PBE predicts that CsO in Immm (on the lattice of RbO) has an average nearest-neighbour interatomic distance of 2.191 Å and a ⟨dNN⟩ (Cs site, 6-fold coordination) of 2.892 Å.
PBEsol predicts that a two-dimensional structure of HfSn2SSe5 (+1.5% biaxial strain in its plane) has an average nearest-neighbour interatomic distance of 2.651 Å, a height difference Δz between the highest and lowest atoms of 3.231 Å, a shortest S–X distance (X in the first shell) of 2.511 Å and a longest S–neighbour distance in the first coordination sphere of 2.739 Å.
PBEsol predicts that a two-dimensional structure of Sn6MgZnO8 (+4% biaxial strain in its plane) has an average nearest-neighbour interatomic distance of 2.134 Å and a height difference Δz between the highest and lowest atoms of 2.256 Å.
r²SCAN gives Ga2AlAs2Sb in Imm2 (+2.25% uniaxial strain along [100], other dimensions held) an average nearest-neighbour interatomic distance of 2.522 Å, a shortest Sb–X distance (X in the first shell) of 2.632 Å and a longest Sb–neighbour distance in the first coordination sphere of 2.634 Å.
r²SCAN predicts that Ru5GeSi4 in R-3m (+1.2% shear strain between [1-100] and [11-20]) has an average nearest-neighbour interatomic distance of 2.508 Å, a shortest Ge–X distance (X in the first shell) of 2.546 Å and a longest Ge–neighbour distance in the first coordination sphere of 2.588 Å.
PBEsol gives a two-dimensional structure of HfZrSe2Te2 (-1.5% biaxial strain in its plane) an average nearest-neighbour interatomic distance of 2.712 Å, a height difference Δz between the highest and lowest atoms of 3.430 Å, a shortest Te–X distance (X in the first shell) of 2.875 Å and a longest Te–neighbour distance in the first coordination sphere of 2.891 Å.
PBE predicts that LuYAl2O6 in R32 (+2% biaxial strain in the (0001) plane, other dimensions held) has an average nearest-neighbour interatomic distance of 1.993 Å, a shortest Lu–X distance (X in the first shell) of 2.208 Å and a longest Lu–neighbour distance in the first coordination sphere of 2.208 Å.
PBE predicts that a two-dimensional structure of BiScSe2Te has an average nearest-neighbour interatomic distance of 2.793 Å, a height difference Δz between the highest and lowest atoms of 7.018 Å, an a of 4.129 Å, a b of 7.236 Å and a ⟨dNN⟩ (Sc site, 6-fold coordination) of 2.887 Å.
PBEsol predicts that HfVSe4 in Pc (+1.5% biaxial strain in the (001) plane, other dimensions held) has an average nearest-neighbour interatomic distance of 2.464 Å, a shortest Se–X distance (X in the first shell) of 2.374 Å and a longest Se–neighbour distance in the first coordination sphere of 2.870 Å.
r²SCAN gives WAlN2 in P3m1 (+2.4% biaxial strain in the (0001) plane, other dimensions held) an average nearest-neighbour interatomic distance of 1.923 Å, a shortest Al–X distance (X in the first shell) of 1.869 Å and a longest Al–neighbour distance in the first coordination sphere of 1.898 Å.
PBEsol gives LaNiIn2 in Cmmm (+1.5% shear strain between [001] and [100]) an average nearest-neighbour interatomic distance of 2.737 Å, a shortest In–X distance (X in the first shell) of 2.502 Å and a longest In–neighbour distance in the first coordination sphere of 2.796 Å.
PBEsol gives WTiO4 in Cmmm (+1% uniaxial strain along [001], other dimensions held) an average nearest-neighbour interatomic distance of 1.977 Å, a shortest Ti–X distance (X in the first shell) of 1.972 Å and a longest Ti–neighbour distance in the first coordination sphere of 2.003 Å.
PBE predicts that rock-salt AgCl in Fm-3m (+3% biaxial strain in the (110) plane, other dimensions held) has an average nearest-neighbour interatomic distance of 2.845 Å, a shortest Ag–X distance (X in the first shell) of 2.845 Å and a longest Ag–neighbour distance in the first coordination sphere of 2.887 Å.
PBEsol predicts that InGaO3 in R3c (+5.4% shear strain between [1-100] and [11-20]) has an average nearest-neighbour interatomic distance of 1.972 Å, a shortest Ga–X distance (X in the first shell) of 1.921 Å and a longest Ga–neighbour distance in the first coordination sphere of 2.157 Å.
PBEsol gives InGa in R-3m (remark: doubtful: the k-mesh, or the interpolation on it, may be too coarse) an average nearest-neighbour interatomic distance of 3.020 Å, an a of 3.292 Å, a unit-cell edge length c of 14.08 Å and a shortest interatomic distance involving Ga of 3.020 Å.
PBE predicts that a two-dimensional structure of Zn2NBr (on the lattice of Zn2NCl) has an average nearest-neighbour interatomic distance of 2.096 Å, a height difference Δz between the highest and lowest atoms of 3.713 Å and a ⟨dNN⟩ (Br site, 3-fold coordination) of 2.555 Å.